Computed values

Crystal & Symmetry & Case & Method & Remark & Result \\
\hline
Cu2Al3 & P-3m1 & off-center O on Cu's site & r²SCAN & not checked against measurements; a lower pair with a displaced host atom isn't counted & formation energy relative to that of O's most stable site (extreme Cu-rich limit, where a native defect costs no energy) 0.16 eV \\
orthorhombic TiSi (titanium monosilicide) & Pnma, no. 62 & interstitial O next to a Ti vacancy defect (O$_\text{i}$–Vac$_\text{Ti}$) & r²SCAN & not checked against measurements & formation energy relative to that of O's most stable site (extreme Ti-rich limit, where a native defect costs no energy) 5.56 eV; formation energy relative to that of O's most stable site (extreme Si-rich limit, where a native defect costs no energy) 0.00 eV; formation energy relative to that of O's most stable site (chemical potentials midway between their two extremes) 2.05 eV \\
Al & Fm-3m & interstitial O next to a vacancy of Al & PBEsol & not checked against measurements & formation energy relative to that of O's most stable site 0.65 eV \\